Calculated properties

According to r2SCAN, Hf5TiC6 (C2/m) has a nearest-neighbour Ti–C distance of 2.26 angstrom and a nearest-neighbour Hf–C distance of 2.29 angstrom.